Computed values

Within r2SCAN meta-GGA, an O atom (bonded to 2 Ga and 2 Zn; 3.02 Å from the defect) at an O vacancy (charge 0; the missing O was bonded to 3 Ga; nearest metals Ga at 1.5 Å, Ga at 1.8 Å, Ga at 2.4 Å, Zn at 3.2 Å and Ga at 3.5 Å) in amorphous oxide of Ga and Zn in the atomic ratio 5:1 (remark: not checked against measurements; a learned potential made the glass; with the core hole its sign may differ) is found to have an O 1s BE shift (initial state only) vs. mean O BE of the defect-free film of 0.07 eV and an initial-state O 1s core-level binding energy shift relative to the same atom in the defect-free structure of -0.04 eV.
the reaction Cu(hfac)(vtms)* → Cu(CF3C(O)CC(CF3)O)(vtms)* + H* on Al/Cu-terminated η2-CuAl(001) (axes b < c < a) (hfac: hexafluoroacetylacetonate, vtms: vinyltrimethylsilane, SiC5H12) was studied in r2SCAN+rVV10//rev-vdW-DF2 (remark: this method puts whole depositions too far uphill), where its reaction energy for separately adsorbed reactants and products equals 1.18 eV.
cyclo[CCHCHCHCH] adsorbed on Mo/N-terminated β-Mo2N(001) was studied in RPBE//rev-vdW-DF2 (remark: the same calculation in rev-vdW-DF2 missed its lab check), where its energy of formation from CH4(g) and H2(g) equals 6.01 eV.
OH adsorbed on silicon-terminated NiSi2(111) after deposition of 15.6 at./nm² of silicon (surface cell area 1.15 nm²) was studied in rev-vdW-DF2 (remark: the surface itself rearranges; the layer rearranges into a lower form than its reference), where its shortest interfacial O–Si bond, adsorbate O to surface Si equals 1.67 Å and its intra-adsorbate O–H bond length equals 0.97 Å.